Computed values

m-zirconia, O-site N adjacent to O-site Cl, charge +1, spin 1/2, on the O site with 3 Zr at a mean 2.09 Å and the O site with 3 Zr at a mean 2.09 Å, about C1 symmetry, nucleus: Cl with 3 Zr at 2.42 to 2.63 Å and 3 O at 2.65 to 2.71 Å, part of the defect, 2.8 Å from the atom with the most spin
functional: DD-PBE0 on HSE06 geometries
remark: this charge is never the stable one
eQV_zz/h for ³⁵Cl: 9.39 MHz
spin-up minus spin-down electron count in the atom's Voronoi cell: 0.001 electrons

4H-silicon carbide in P63mc, #186, C-site Cl adjacent to Si-site B, 4H polytype, charge -1, spin 1/2, on the hexagonal site of C and the quasi-cubic site of Si, about C1 symmetry, nucleus: Cl with 2 Si at 2.14 to 2.44 Å and 1 B at 2.31 Å, part of the defect, 2.44 Å from the atom with the most spin
functional: r²SCAN on HSE06 geometries
eQV_zz/h for ³⁵Cl: -21.0 MHz
spin-up minus spin-down electron count in the atom's Voronoi cell: 0.018 electrons